Computed values

Task: estimate the r2SCAN+rVV10 result for GaBAsSb (space group Pmm2) (on the lattice of InBAsSb).
Answer: density of states N(E) averaged over approximately E_F ± 0.2 eV 0.425 states/eV per atom and ⟨v_F⟩ 6.614 10⁵ m/s

Task: estimate the LDA result for CeCu2Ge2 (space group I4/mmm, tetragonal) (+2.25% biaxial strain in the (001) plane) (remark: doubtful).
Answer: density of states N(E) averaged over approximately E_F ± 0.2 eV 1.390 states/eV per atom and DOS spin polarization near E_F 70.64 %